Within DFT-HSE06, germanium replacing arsenic in As1 Br2 Ca3 Cl1 [#123] (substituted fraction x = 1/4) is found to have a M_tot per cell of 1 μB and a maximum spin magnetic moment on a single atom of 0.284 μB.